Simulation summary

AuCs5O2S (space group P4/mmm)
functional: LDA
remark: doubtful
orientationally averaged electronic relative permittivity εr,∞: 3.802
direction-averaged n(0): 1.950

strontium bromide (SrBr2) (space group Pnma)
functional: LDA
heat of formation: -2.62 eV per atom
measured: SrBr2 (P4/n): formation enthalpy = -717.6 kJ/mol, or -2.479 eV/atom (298 K)